According to PBEsol on r2SCAN+rVV10 geometries, a shorted capacitor of polar (Pca21) Hf0.5Zr0.5O2 (001) between Mo(110) electrodes (8 cation planes thick, ordered alloy, bcc Mo strained to fit the film, abrupt single-domain model, polarization counted from cubic fluorite, with 1/2 O added for each outermost cation at its top interface) (remark: not checked against measurements; such voltages were far off in lab checks, mostly with the wrong sign) has a built-in voltage (top electron barrier minus bottom, at zero displacement field) of -0.03 V.
At the scalar-relativistic r2SCAN level, the Ar–Hg pair (neutral atoms, isolated) (ΔE = E_pair − ΣE_atom, lowest electronic state identified) (remark: not checked against measurements) shows an interaction energy (3.5 Å apart) of 0.006 eV.
At the r2SCAN + Boltzmann transport with a constant mean free path level, Sn4Rh6B (space group P63/mmc) (r2SCAN-optimized geometry) (remark: this method missed its lab check; so anisotropic that a polycrystal's value can lie far from the mean) shows an apparent carrier density from the size of the mean Hall coefficient at 295 K of 0.996 ×10²² cm⁻³ and a Hall mobility at 295 K per nm of mean free path of 1.79 cm²/(V s).
According to ωB97M-V//ωB97X-D3(BJ), the gas-phase dissociative electron attachment e⁻ + FeCpCl → FeCl + Cp⁻ (remark: not checked against measurements; a ground state's spin is unsure) has a thermochemical threshold energy at 0 K of 2.13 eV.
At the RPBE on rescaled rev-vdW-DF2 geometries level, inward diffusion of F at the Al/Rh-terminated RhAl(110) surface (1.3 F atoms/nm², from its most stable site on the surface to that 2.15 to 4.3 Å deep) (remark: not checked against measurements; has an imaginary mode, so a lower structure may lie near) shows an overall barrier (without zero-point energy) of 5.04 eV.
At the PBEsol ΔSCF on r2SCAN+rVV10 geometries level, a C atom (in C7H20HfN3; bonded to 3 H and N; one of 3 alike) of the adsorbed product of the step O-Hf(NEtMe)3* + MeNH2 → O-Hf(NHMe)(NEtMe)2* + HNEtMe (earlier: Hf(NEtMe)4 binds at O-H and loses NEtMe as HNEtMe) on hydroxylated α-cristobalite SiO2(101) (single silanols, 4.9 OH/nm²) (adsorption density 0.61 nm⁻²) (remark: not checked against measurements; the product may have lower forms) shows a core-level C 1s binding-energy shift (relative to C bonded to 3 H and N in gaseous MeNH2) of -0.83 eV.
According to rev-vdW-DF2//r2SCAN+rVV10, the reaction N-H* + GeH4 → N-GeH3* + H2 on a-Si3N4 with 4.3 NH2/nm² and 4.3 NH/nm² (surface cell area 1.16 nm²) (remark: not checked against measurements; its edge-sharing tetrahedra may be unusually reactive; one patch of a glass that a learned potential made; the slab has a lower form) has a reaction energy (from the separated reactants to the adsorbed products) of -0.11 eV, a reaction energy (from the separated reactants to the separated products) of -0.01 eV and a desorption energy of the gaseous product of 0.10 eV.
According to CCSD(T)//ωB97X-D3(BJ), the gas-phase dissociative ionization e⁻ + TiCp(OH) → TiCp⁺ + OH + 2 e⁻ (remark: not checked against measurements) has a thermochemical threshold energy at 0 K of 11.20 eV.
According to HSE06 on r2SCAN geometries, an O atom (bonded to 3 In and 1 Zn; 3.33 Å from the defect) at interstitial H (charge -1; as a hydroxyl; nearest metals In at 2.6 Å, In at 2.7 Å, Zn at 2.8 Å, Ga at 2.8 Å and Zn at 3.2 Å) in amorphous indium gallium zinc oxide with an atomic ratio of In:Ga:Zn = 2:1:1 (remark: such values missed their lab check; a learned potential made the glass; it may ionize in a larger cell; metals trap two of the electrons, and in HSE06 such forms are almost never as stable as charge +1) has a quadrupole coupling C_Q of ¹⁷O of -2.84 MHz.
According to rev-vdW-DF2, an antiparallel SnSe2/ZrSe2 heterobilayer with AbC AcB stacking (SnSe2 on top) (sites labeled bottom to top, uppercase for anions and lowercase for cations, strained to the same lattice parameter) (remark: not checked against measurements; sensitive to the choice of valence shells) has an interlayer spacing between the facing atomic planes of 2.989 Å.
According to ωB97M-V//PBE0-D3(BJ), the gas-phase reaction CH2CNH → CH2CN + H has a reaction enthalpy at 298 K of 300.2 kJ/mol.
At the rev-vdW-DF2 level, the elementary step H2O* → OH* + H* on O-covered Ru(10-15) with 8.9 preadsorbed O atoms per nm² (supercell area of 1.35 nm²) (remark: the layer rearranges into a higher form than its reference, and a lower one may exist; the search may have missed a lower arrangement of the layer) shows a O-H distance in the transition state (breaking bond) of 1.53 Å, a magnitude of the transition state's imaginary frequency (rigid slab) of 935 cm-1, a net Bader charge on the adsorbate in the transition state of -0.31 e and a zero-point correction to the forward barrier of -0.23 eV.
According to B3LYP-D4/C-PCM with no outer waters, [VO2Cl2(OH)]2− in water (trigonal-bipyramidal geometry, singlet state) has a highest harmonic wavenumber of 3765 cm-1.
According to DFT (PBEsol), interstitial H at the coincidence interface of tetragonal MoSi2(110) with Ti-terminated TiN(111) (one solute atom per 0.71 nm², matched at 4:9 surface cells, rotated by 0.1°, TiN strained by 0.9% and 0.6%) (remark: the same calculation in r2SCAN missed its lab check; an idealized interface, with no sites tried inside the TiN; the conductor would break within itself first) has a Rice-Wang change in the work of separation per solute atom (negative if embrittling) (solute on the TiN fracture surface) of -1.14 eV.
According to ωB97X-D3(BJ), gaseous Rh(Me-amd)(C2H4)2⁺ (doublet, cation of: (N,N'-dimethylacetamidinato)bis(ethylene)rhodium) has a shortest Rh-N distance (center to ligand) of 1.996 Å, a longest Rh-N distance (center to ligand) of 2.003 Å, a shortest Rh-C distance (center to ligand) of 2.218 Å, a longest Rh-C distance (center to ligand) of 2.227 Å, a C2H4-Rh-C2H4 angle of 95 degrees and a smallest C2H4-Rh-N angle of 100 degrees.
At the RPBE//rev-vdW-DF2 level, OSiO adsorbate on the aluminum-terminated (001) face of θ-CuAl2 (remark: the same calculation in rev-vdW-DF2 missed its lab check; the surface itself rearranges) shows a formation energy (against H2O(g), SiH4(g) and H2(g)) of -2.31 eV.
At the rev-vdW-DF2 level, cyclo[C(CHCH2)CHCHCHCHCH] adsorbed on Mo(110) (remark: this method missed its lab check) shows an adsorption energy (negative if bound) of -4.04 eV and a formation energy (against CH4(g) and H2(g)) of 4.87 eV.
At the HSE06 hybrid DFT level, a Si monovacancy near the interface between Si4O5N2 and Si(001) (depth 0.6 Å in Si (interface 2), 2 O + 2 Si coordination) (remark: one site in one model; the carrier is trapped on other atoms nearby; a charge may be bound only by the small cell) shows a net spin moment (charge state +1) of 1 μB, a shortest distance across the vacancy, O-Si (charge state +1) of 1.57 Å and a largest Hirshfeld spin of one atom, on Si (charge state +1) of 0.49 μB.
At the a collision-limit estimate on PBE0-D3(BJ) level, the gas-phase reaction Zr(SMe)4 → Zr(SMe)3 + SMe (remark: not checked against measurements) shows a log10 of an upper bound on the high-pressure rate constant in s⁻¹ (200 °C) of -20.2, a log10 of an upper bound on the high-pressure rate constant in s⁻¹ (300 °C) of -13.4 and a log10 of an upper bound on the high-pressure rate constant in s⁻¹ (400 °C) of -8.6.
At the HSE06-D3(BJ)//r2SCAN+rVV10 level, the reaction O-H* + MoO2Cl2 → O-MoO2Cl* + HCl (first ligand exchange) on a-HfO2 surface, OH coverage 6.7 nm⁻² (1.19 nm² supercell) (remark: r2SCAN+rVV10 missed its lab check on barriers; one patch of a glass that a learned potential made; other bonds change too; the saddle may be that of another motion) shows a reverse barrier (from the adsorbed products) of 0.29 eV and an overall barrier (largest rise from any state to a later one, desorption included) of 1.14 eV.
According to HSE06 hybrid DFT, a missing In atom in zinc-blende InP (space group F-43m) (charge 0, spin 1/2, about Cs symmetry, nucleus: In with 4 P at 2.56 to 2.57 Å, 4.36 Å from the atom with the most spin, mean of 2 alike) (remark: a lower, rearranged state exists; the state is in doubt; the isotropic part lacks core polarization) has an isotropic ¹¹⁵In hyperfine coupling a of 203 MHz and an axial ¹¹⁵In hyperfine coupling b (A∥ = a + 2b) of 7.34 MHz.
According to HSE06 ΔSCF on r2SCAN+rVV10 geometries, a surface Si atom (bonded to H and 2 Si, and to Cl of the adsorbate; 0.1 Å above the adsorbate-free surface's top heavy atom) beside reacted PCl3 (split into Cl2P (on Si) and Cl (on Si)) on H-covered Si(100)-p(2×1) with all dimers doubly occupied (one H per dimer Si) (adsorption density 0.85 nm⁻²) (remark: its lab check passed, but had no case like this; other products may be lower) has a core-level Si 2p3/2 binding energy (from the vacuum level of the adsorbate-free surface, calibrated to one measured line) of 105.10 eV and a core-level Si 2p3/2 binding-energy shift (relative to the substrate's own line) of 1.19 eV.
At the r2SCAN meta-GGA level, a free-standing 1.7 nm thick (001) film of TiSi2 (space group Fddd) (cell axes a, b, c in order of increasing length, atomic layers: 8, adsorbate: ordered atomic F on the top side, areal density: 5.1 atoms/nm²) shows a height of F above the film's highest atom of 1.80 Å and a shortest distance from adsorbed F to Ti of 1.80 Å.
At the r2SCAN + SOC level, Ir3Mo (space group P63/mmc) (remark: not checked against measurements) shows a ballistic conductance per area (across the (0001) plane) of 0.733 ×10¹⁵ S/m², a ballistic conductance per area (across the (10-10) plane) of 0.717 ×10¹⁵ S/m², a ballistic conductance per area (across the (11-20) plane) of 0.709 ×10¹⁵ S/m², a ballistic conductance per area (across the (10-11) plane) of 0.806 ×10¹⁵ S/m² and a ballistic conductance per area (mean over all planes) of 0.765 ×10¹⁵ S/m².